orthorhombic SrMg2VF8 (Cmmm) was studied in r²SCAN+U shifted to the HSE06 gap, where its refractive index at long wavelengths equals 1.44, its electronic permittivity equals 2.08, its refractive index at 589 nm equals 1.45, its birefringence at long wavelengths equals 0.033, its birefringence at 589 nm equals 0.035 and its Abbe number equals 88.
trigonal Tl3HgCd2F9 (P-3m1) was studied in r²SCAN shifted to the HSE06 gap, where its refractive index at long wavelengths equals 1.75, its electronic permittivity equals 3.05, its refractive index at 589 nm equals 1.78, its birefringence at long wavelengths equals 0.001, its birefringence at 589 nm equals 0.001 and its Abbe number equals 37.
Within r²SCAN shifted to the HSE06 gap, orthorhombic thallic arsenate (Cmcm) is found to have a refractive index at long wavelengths of 1.96, an electronic permittivity of 3.85, a refractive index at 589 nm of 2.03, a birefringence at long wavelengths of 0.077, a birefringence at 589 nm of 0.068 and an onset of direct absorption at 1 per μm of 3.13 eV.
monoclinic Sr2Pt3O8 (C2/m) was studied in r²SCAN shifted to the HSE06 gap, where its refractive index at long wavelengths equals 2.22, its electronic permittivity equals 4.91, its refractive index at 589 nm equals 2.30, its birefringence at long wavelengths equals 0.229, its birefringence at 589 nm equals 0.258 and its Abbe number equals 17.